Calculated properties

Task: estimate the HSE06 result for Ag3SbO4 (space group P-43n) (-2% uniaxial strain along [110]) (remark: without LO-TO splitting).
Answer: highest phonon wavenumber at q = 0 (without LO–TO splitting) 719 cm-1

Q: What does PBEsol give for tetragonal RhIrW2 (space group I4/mmm)?
A: The direction-averaged ρλ is 7.943 10⁻¹⁶ Ω m², the basal-plane ρλ is 7.460 10⁻¹⁶ Ω m², the product of resistivity and electron mean free path along the c direction is 9.124 10⁻¹⁶ Ω m², the Voigt-Reuss-Hill Poisson ratio ν_VRH is 0.266, the polycrystalline longitudinal sound velocity is 5.632 km s⁻¹ and the transverse elastic wave velocity in the polycrystal is 3.180 km s⁻¹.

Q: What does MS-PBEl give for Zr2N (space group I41/amd)?
A: The formation enthalpy is -1.2 eV atom⁻¹.

Task: estimate the r2SCAN result for tetragonal V2CO (space group P4/mmm) (remark: not the ground state; doubtful).
Answer: mean atomic volume 9 A^3/atom

Q: What does MS0 give for Ni3C (space group R-3c)?
A: The near-Fermi-level density of states (DOS, window half-width ≈ 0.2 eV) is 0.623 states/eV per atom.

Q: What does MACE-MPA-0 (machine-learned potential) give for Pt2NiGa (space group P4/mmm) (+4.5% shear strain between [001] and [100])?
A: The E_strain is 7.817 meV per atom and the shear stress τ is 3.984 GPa.

Task: estimate the BEEF-vdW result for orthorhombic MnCd4Se2Te3 (space group Imm2) (remark: not the ground state).
Answer: mean atomic volume 34 A^3/atom

Task: estimate the PET-OMat-S (machine-learned potential) result for trigonal Lu2O2Te (space group P-3m1) (+1% biaxial strain in the (10-10) plane).
Answer: E_strain 2.449 meV per atom and average of the two in-plane principal stresses (tension taken as positive) 2.093 GPa